| crystal | case | functional | remark | In 3d BE shift vs. mean In BE of the defect-free film [eV] |
|---|---|---|---|---|
| a-InGaZnO$_4$ (cooling rate 270 K/ps) | In atom (with a share of the trapped electrons; neighbours O at 2.10, 2.17, 2.20 and 2.34 Å; nearest metal In at 2.80 Å; 3.9 Å from the defect) at interstitial H (charge -1; as a hydroxyl; nearest metals Zn at 2.5 Å, In at 2.7 Å, Ga at 2.9 Å, In at 3.0 Å and In at 3.0 Å) | HSE06 ΔSCF on r2SCAN geometries | not checked against measurements; a learned potential made the glass; it may ionize in a larger cell; metals trap two of the electrons, and in HSE06 such forms are almost never as stable as charge +1; without the cell's charged background, about 0.2 eV higher per unit of positive charge | -0.61 |